Simulation summary

We ran DFT-LDA on YCo2NiGa4 (R-3m) and found that its D(E) averaged from about 0.2 eV below to about 0.2 eV above EF is 0.577 states/eV per atom. We ran r²SCAN on AgSe3Sn2 (Immm) (-1% biaxial strain in the (001) plane) and found that its D(E) averaged from about 0.2 eV below to about 0.2 eV above EF is 0.328 states/eV per atom, its strain energy per atom is 1.506 meV/atom and its average of the two in-plane principal stresses (tension taken as positive) is -0.991 GPa.